DFT results

At the DFT-r2SCAN level, In2Rh3Mn (space group P-3m1) shows a PDOS(EF) of manganese 3d orbitals per eV per atom of Mn of 0.15, a PDOS(EF) of rhodium 4d orbitals per eV per atom of Rh of 0.25, a PDOS(EF) of indium 5s orbitals per eV per atom of In of 0.024 and a PDOS(EF) of indium 5p orbitals per eV per atom of In of 0.11.
According to DFT-r2SCAN, Mn3ScGe2 (space group P6_3/mmc) has a R(450 nm) of 43 %, a R(550 nm) of 47 %, a R(633 nm) of 48 % and a R(650 nm) of 49 %.